Computed values

| Formula | Space group | Theory | Result | experimental value |
|---|---|---|---|---|
| Ba5P5Br3 | #12 | r2SCAN+rVV10 | Ba 5d projected DOS at the Fermi level (states/eV per Ba atom) 0.088; P 3p projected DOS at the Fermi level (states/eV per P atom) 0.24; Br 4p projected DOS at the Fermi level (states/eV per Br atom) 0.005 | - |
| Ba3SrS4 | Cmmm | r2SCAN+rVV10 | stiffness coefficient c11 84.0 GPa; stiffness coefficient c12 17.4 GPa; stiffness coefficient c13 43.4 GPa; stiffness coefficient c22 110 GPa; stiffness coefficient c23 17.5 GPa; stiffness coefficient c33 83.1 GPa | - |
| CsAgSnCl6 | #149 | r2SCAN+rVV10 | number of 5p electrons per tin atom in filled states 1.7; number of 3p electrons per chlorine atom in filled states 5.5; barycentre of the filled part of the Cl 3p band referenced to the valence band edge E_v -2.55 eV | - |
| SbPO4 | #62 | r2SCAN+rVV10 | energy above the hull (EAH) 6 meV atom⁻¹; cohesive energy E_c 5.02 eV per atom; ρ 4.48 g/cm3; SOC-corrected formation energy -2.055 eV per atom | SbPO4 (P21/m): density = 4.45 g/cm³ (X-ray density) |
| NaMnIn2Cl5 | Cmc21 | r2SCAN+U+rVV10 | number of 3d electrons per manganese atom in filled states 5.2; barycentre of the filled part of the Mn 3d band referenced to the valence band edge E_v -3.79 eV; number of 5s electrons per indium atom in filled states 1.9; barycentre of the filled part of the In 5s band referenced to the valence band edge E_v -2.14 eV; number of 5p electrons per indium atom in filled states 0.8; number of 3p electrons per chlorine atom in filled states 5.6 | - |
| La3BiNTe | P21/m | r2SCAN+rVV10 | avg. Bader charge (La) 1.59 e; avg. Bader charge (Bi) -1.69 e; avg. Bader charge (N) -1.68 e; avg. Bader charge (Te) -1.41 e | - |
| Bi2MgTiO6 | P4mm | r2SCAN | m*_DOS (electrons) 0.36 m0; N_C (300 K) 5.4e+18 cm^-3; energy separation to the next conduction band 0.96 eV; hole effective mass 0.75 m0; valence band DOS mass 1.8 m0; 300 K effective density of valence-band states N_V 6e+19 cm^-3 | - |
| Ba2Au7As | P-4m2 | HSE06 | theoretical E_g^SOC 0.00 eV | - |